First-principles data

crystal, symmetry, system, theory, remark, result
Ti3VGa2N2, #156, (0001) face, the study of adsorption in HSE06+D4 (starting from r²SCAN's structures), -, energy of adsorption of hydrogen from D4-corrected HSE06 -1.58 eV
PbLa2Te4, #122, (100) face, the study of adsorption in HSE06+D4 (starting from r²SCAN+rVV10's structures), at this coverage, energy of adsorption of hydrogen from D4-corrected HSE06 1.26 eV
CdInBr3, #62, (001) face, the study of adsorption in HSE06+D4 (starting from r²SCAN+rVV10's structures), -, energy of adsorption of hydrogen from D4-corrected HSE06 1.49 eV
HfNiSi, #62, (101) face, the study of adsorption in HSE06+D4 (starting from r²SCAN's structures), -, energy of adsorption of hydrogen from D4-corrected HSE06 -1.14 eV; energy of adsorption of sulfur from D4-corrected HSE06 -3.57 eV; hydrogen adsorption energy minus sulfur adsorption energy using HSE06 with the D4 dispersion correction 2.43 eV
NbCoB2, Pnma, (210) surface, the study of adsorption in HSE06+D4 (starting from r²SCAN's structures), -, energy of adsorption of hydrogen from D4-corrected HSE06 -1.06 eV; energy of adsorption of nitrogen from D4-corrected HSE06 -1.63 eV; hydrogen adsorption energy minus nitrogen adsorption energy using HSE06 with the D4 dispersion correction 0.57 eV
Zr2GaC, #194, (0001) face, the study of adsorption in HSE06+D4 (starting from r²SCAN's structures), -, energy of adsorption of hydrogen from D4-corrected HSE06 -1.69 eV; energy of adsorption of nitrogen from D4-corrected HSE06 -2.93 eV; hydrogen adsorption energy minus nitrogen adsorption energy using HSE06 with the D4 dispersion correction 1.238 eV
Zr4AsTe5, C2/m, (100) surface, the study of adsorption in HSE06+D4 (starting from r²SCAN's structures), -, energy of adsorption of hydrogen from D4-corrected HSE06 0.40 eV
Nb4AlC2, #194, (0001) face, the study of adsorption in HSE06+D4 (starting from r²SCAN's structures), -, energy of adsorption of hydrogen from D4-corrected HSE06 -1.50 eV; energy of adsorption of chlorine from D4-corrected HSE06 -3.07 eV; hydrogen adsorption energy minus chlorine adsorption energy using HSE06 with the D4 dispersion correction 1.57 eV
Hf4N5, #87, (001) face, the study of adsorption in HSE06+D4 (starting from r²SCAN's structures), -, energy of adsorption of hydrogen from D4-corrected HSE06 -0.06 eV
NbRu6Al5, Immm, (001) surface, the study of adsorption in HSE06+D4 (starting from r²SCAN's structures), -, energy of adsorption of hydrogen from D4-corrected HSE06 -1.01 eV; CO adsorption energy (HSE06+D4) -2.44 eV; difference in adsorption energies (H minus CO) at the HSE06-D4 level 1.42 eV
Hf4BN2, #166, (10-17) face, the study of adsorption in HSE06+D4 (starting from r²SCAN's structures), -, energy of adsorption of hydrogen from D4-corrected HSE06 -1.73 eV
CuPt-ordered GaAlAs2, -, (11-20) face, the study of adsorption in HSE06+D4 (starting from r²SCAN's structures), -, energy of adsorption of hydrogen from D4-corrected HSE06 0.62 eV